- the reaction H2* + F* → HF* + H* on Mo(321) precovered with 10.8 F per nm², 1.11 nm² cell: rev-vdW-DF2 r‡(H–H), breaking bond 1.04 angstrom, r(H···F) of the newly forming bond in the transition structure 1.18 angstrom, transition-state imaginary-mode wavenumber with immobile slab atoms, sign dropped 654 cm⁻¹, transition-state net Bader charge of the adsorbate -0.63 e, zero-point energy correction to the forward activation energy -0.01 eV
- reaction H2* → 2 H* on Ru(10-15) precovered with 1.8 chd per nm², 1.69 nm² cell, chd: 1,3-cyclohexadiene: rev-vdW-DF2 r‡(H–H), breaking bond 1.07 angstrom, transition-state imaginary-mode wavenumber with immobile slab atoms, sign dropped 588 cm⁻¹, transition-state net Bader charge of the adsorbate -0.17 e
- H2* → 2 H* on Al/Ni-terminated NiAl(110) with 8.5 CH3 per nm² preadsorbed, slab area 0.94 × 10⁻¹⁴ cm² per cell: rev-vdW-DF2 (remark: DFT didn't follow the whole path) r‡(H–H), breaking bond 0.78 angstrom, transition-state imaginary-mode wavenumber with immobile slab atoms, sign dropped 361 cm⁻¹, transition-state net Bader charge of the adsorbate -0.03 e, zero-point energy correction to the forward activation energy 0.06 eV